Simulation summary

compound  space group  system  functional  remark  result
Al2Ni2TaGe  I4/mmm  -  LDA  doubtful: it includes the strain energy of another functional's geometry  energy of formation -0.44 eV per atom
VSc2PO8  Amm2  -  PBEsol  doubtful  hole mass (harmonic mean over directions) 1.730 m_e
W6Si3C2N  P2  +0.5% (001) biaxial strain  HSE06  -  volume 12.9 Å³ per atom
AgBC4N4  P-43m  +0.8% (001) biaxial strain  GAM  -  median energy of the optical transitions 7.745 eV; energy relative to the unstrained cell -0.024 meV/atom; mean in-plane stress, positive in tension 0.055 GPa
OsRbCsO4  I-4  -  SCAN+rVV10  -  volume 25.9 Å³ per atom
ZnBe2BaB2O6F2  P-3  under 4 GPa pressure  r2SCAN  -  volume 9.7 Å³ per atom
ordered In0.5Ga0.5P  P3m1  +1.5% (0001) biaxial strain  MACE-MPA-0 (machine-learned potential)  -  energy relative to the unstrained cell 4.586 meV/atom; mean in-plane stress, positive in tension 2.009 GPa
IrCr9  C2/m  -  PBEsol  doubtful  volume 11.6 Å³ per atom
SnPtZn2  Cmc21  -  MACE-MPA-0 (machine-learned potential)  -  lowest optical phonon at the zone centre (negative if imaginary) 31.70 cm⁻¹
Mg2HgZnS4  I-42m  -  PBEsol  without LO-TO splitting  top optical phonon 348 cm⁻¹
CdFeHf2  P4/mmm  -  PBEsol  -  bulk modulus 123 GPa
ordered Sn2.5Si0.5C2  Cm  under 16 GPa pressure  r2SCAN  -  density of states within about 0.2 eV of the Fermi level 0.292 states/eV per atom